Formula	Space group	System	Theory	Remark	Axial ⁶¹Ni hyperfine coupling b (A∥ = a + 2b) [MHz]
cubic Y2O3	Ia-3	Ni on Y's site, charge -2, spin 1/2, on the Y site with 6 O at a mean 2.28 Å, about C1 symmetry, nucleus: Ni with 3 O at 2.01 to 2.06 Å, part of the defect and with the most spin	PBEsol on HSE06 geometries	transition-metal guests' couplings missed their lab check; the orbital term is left out, and may be large	73.7
argutite (germanium(IV) oxide)	-	Ni_Ge, charge -2, spin 1, about D2h symmetry, nucleus: Ni with 6 O at 1.99 to 2.01 Å, part of the defect and with the most spin	r²SCAN on HSE06 geometries	transition-metal guests' couplings missed their lab check; the orbital term is left out, and may be large	-2.57
sinoite (disilicon dinitride oxide)	-	Ni_Si, charge -2, spin 1, about C1 symmetry, nucleus: Ni with 1 O at 1.88 Å and 3 N at 1.93 to 1.96 Å, part of the defect and with the most spin	PBEsol on HSE06 geometries	transition-metal guests' couplings missed their lab check; the orbital term is left out, and may be large	13.3
sapphire (aluminum(III) oxide)	-	Ni_i, charge +2, spin 1, about S6 symmetry, nucleus: Ni with 6 O at 1.97 Å and 2 Al at 2.24 Å, part of the defect and with the most spin	r²SCAN on HSE06 geometries	transition-metal guests' couplings missed their lab check; the orbital term is left out, and may be large	4.42